According to r²SCAN, a Cl dopant on a C site in 4H-silicon carbide (#186) (2b site, CN = 4 (Si), d_avg = 1.88 Å) has a unpaired electrons (charge +3) of 0.0 and a unpaired electrons (charge +2) of 1.